Within transition-state theory on r²SCAN+rVV10, the reaction Ge-H* + ZrCp(NMe2)3 → Ge-NMe2* + ZrH(C5H5)(NMe2)2 (ligand's swap with surface hydrogen) on H-passivated Ge(100)-(2×1), each dimer atom bonded to one H (1.28 nm² surface cell) (remark: not checked against measurements; a lower path may exist; the products lie above the transition state) is found to have a base-10 logarithm of the rate constant (s⁻¹) at 100 °C, with the adsorbed state as the initial state of -1.0, a base-10 logarithm of the rate constant (s⁻¹) at 200 °C, with the adsorbed state as the initial state of 1.7, a base-10 logarithm of the rate constant (s⁻¹) at 300 °C, with the adsorbed state as the initial state of 3.4 and a base-10 logarithm of the rate constant (s⁻¹) at 400 °C, with the adsorbed state as the initial state of 4.7.
Within transition-state theory on rev-vdW-DF2//r²SCAN+rVV10, the reaction O-Al(iBu)2* + NH3 → O-Al(iBu)(NH2)* + isobutane (co-reactant's ligand exchange; following O-H* + Al(iBu)3 → O-Al(iBu)2* + isobutane; the grafted Al is bonded to one O and one OH of the surface) on α-cristobalite SiO2(101) with 4.9 single silanols per nm² (1.63 nm² cell) (remark: r2SCAN+rVV10 missed its lab check on barriers; a barrierless path may exist) is found to have a log_10 k(400 °C) for barrier crossing by the adsorbed reactant (k in s⁻¹) of 7.1.
The reaction Si-H* + Ta(NMe2)5 → Si-NMe2* + TaH(NMe2)4 (ligand's swap with surface hydrogen) on hydrogen-passivated Si(100)-2×1 surface with one H bonded to each dimer Si atom (1.18 nm² supercell) was studied in transition-state theory on rev-vdW-DF2//r²SCAN+rVV10 (remark: not checked against measurements), where its log_10 k(100 °C) for barrier crossing by the adsorbed reactant (k in s⁻¹) equals -4.5, its log_10 k(200 °C) for barrier crossing by the adsorbed reactant (k in s⁻¹) equals -1.1, its log_10 k(300 °C) for barrier crossing by the adsorbed reactant (k in s⁻¹) equals 1.1 and its log_10 k(400 °C) for barrier crossing by the adsorbed reactant (k in s⁻¹) equals 2.7.
Within transition-state theory on HSE06-D3(BJ)//r²SCAN+rVV10 with a ωB97M-V cluster correction, the etch step (*N)2SiF2 + HCl(g) → (*N)SiClF2 + *NH (HCl breaking the Si-N back bond; once the site has reacted with 1 HF) on NH2/NH-terminated β-Si3N4(10-10) (4.5 NH2/nm², 4.5 NH/nm²) (1.32 nm² surface cell) (remark: r2SCAN+rVV10 missed its lab check on barriers; a higher saddle may lie on the way; a proton is already shared or passed in the adsorbed state; the saddle covers only a later part of the step) is found to have a log10 of the forward rate constant (s⁻¹) at 25 °C, starting from the adsorbed reactant of -28.1, a log10 of the forward rate constant (s⁻¹) at 250 °C, starting from the adsorbed reactant of -10.7 and a log10 of the forward rate constant (s⁻¹) at 600 °C, starting from the adsorbed reactant of -1.5.
The reaction (O)2Al(OiPr)* + H2O → (O)2Al(OH)* + iPrOH (co-reactant's ligand exchange; following O-H* + AlMe2(OiPr) → O-AlMe(OiPr)* + CH4 and then O-H* + O-AlMe(OiPr)* → (O)2Al(OiPr)* + CH4; the grafted Al is bonded to two O and one OH of the surface) on hydroxylated α-Al2O3(0001), with 15.3 bridging OH per nm² (1.37 nm² cell) was studied in transition-state theory on r²SCAN+rVV10 (remark: this method missed its lab check on barriers; the products lie above the transition state), where its base-10 logarithm of the rate constant (s⁻¹) at 300 °C, with the adsorbed state as the initial state equals 6.3 and its base-10 logarithm of the rate constant (s⁻¹) at 400 °C, with the adsorbed state as the initial state equals 7.2.
The etch step (*Ge)GeCl3 + *Ge-Cl → *Ge + *Ge + GeCl4(g) (GeCl4 leaving, with a neighbour's Cl; once the site has reacted with 2 Cl2) on Si0.5Ge0.5(100) 2×1 with a single Cl bonded to each dimer atom (Ge site with initial bonds d(Ge–Cl) = 2.17, 2.17 and 2.18 Å, d(Ge–Ge) = 2.57 Å, A_cell = 1.22 nm²) was studied in transition-state theory on HSE06-D3(BJ)//r²SCAN+rVV10 (remark: r2SCAN+rVV10 missed its lab check on barriers; a lower path may exist; includes the strain of a crowded layer; one random arrangement of the alloy), where its log10(k/s⁻¹) from an intermediate at 25 °C equals 1.5, its log10(k/s⁻¹) from an intermediate at 250 °C equals 6.3 and its log10(k/s⁻¹) from an intermediate at 600 °C equals 8.9.
The reaction O-H* + Ti(OiPr)4 → O-Ti(OiPr)3* + iPrOH (first ligand exchange) on hydroxylated monoclinic ZrO2(-111), with 2.3 terminal OH, 2.3 bridging OH and 2.3 H2O per nm² (1.33 nm² cell) was studied in transition-state theory on HSE06-D3(BJ)//r²SCAN+rVV10 (remark: r2SCAN+rVV10 missed its lab check on barriers; the products lie above the transition state), where its base-10 logarithm of the rate constant (s⁻¹) at 100 °C, with the adsorbed state as the initial state equals 3.6, its base-10 logarithm of the rate constant (s⁻¹) at 200 °C, with the adsorbed state as the initial state equals 5.6, its base-10 logarithm of the rate constant (s⁻¹) at 300 °C, with the adsorbed state as the initial state equals 6.9 and its base-10 logarithm of the rate constant (s⁻¹) at 400 °C, with the adsorbed state as the initial state equals 7.8.
The reaction C2H5* → H* + C2H4(g) (β-hydride elimination; the group's β H atom goes to the Si atom that bore the alkyl) at the two atoms of one dimer (Si-C2H5 and Si-H) on 3C-SiC(001)-2×1 with H on all other surface sites (1.52 nm² surface cell) was studied in transition-state theory on HSE06-D3(BJ)//r²SCAN+rVV10 (remark: not checked against measurements; a lower path may exist; other bonds change too), where its log₁₀ of the first-order rate constant for barrier crossing at 1100 °C, in s⁻¹ equals 0.0, its log₁₀ of the first-order rate constant for barrier crossing at 1350 °C, in s⁻¹ equals 2.0 and its log₁₀ of the first-order rate constant for barrier crossing at 1600 °C, in s⁻¹ equals 3.5.
The reaction SiH2Cl2 → SiH2Cl* + Cl* (dissociative adsorption) on Au(111) surface, no adsorbates or surface termination groups (1.16 nm² surface cell) was studied in transition-state theory on r²SCAN+rVV10 (remark: this method missed its lab check on barriers; a lower path may exist), where its base-10 logarithm of the rate constant (s⁻¹) at 300 °C, with the adsorbed state as the initial state equals 2.7 and its base-10 logarithm of the rate constant (s⁻¹) at 400 °C, with the adsorbed state as the initial state equals 4.1.
Within transition-state theory on RPBE//r²SCAN+rVV10, the reaction AlCH3(g) + H* → AlH(CH3)* (insertion in a surface bond) at a surface Al atom on H-covered (0001) surface of AlN (0.75 ML H coverage, 1.00 nm² surface cell) (remark: not checked against measurements) is found to have a base-10 logarithm of the rate constant (s⁻¹) at 1100 °C, with the adsorbed state as the initial state of 8.4, a base-10 logarithm of the rate constant (s⁻¹) at 1350 °C, with the adsorbed state as the initial state of 9.2 and a base-10 logarithm of the rate constant (s⁻¹) at 1600 °C, with the adsorbed state as the initial state of 9.7.